an optimally tuned hybrid (PBE-based) run on TlAgS (No. 62) finished: tuned share of exact exchange at short range = 17.3 %, spread of the Wannier function that it's tuned on = 3.38 Å²
r²SCAN run on Na2LiCuMo2O8 (C2/m) finished: volume = 12.8 Å³/atom
r²SCAN+U run on VReBr2Cl4 (No. 12) finished: largest atomic moment = 2.27 μB, magnetisation = 0.00 T, lead of parallel spins over the best other order = -165 meV per magnetic atom
r²SCAN run on Hf2BSe (No. 194) finished: energy of formation = -1.19 eV/atom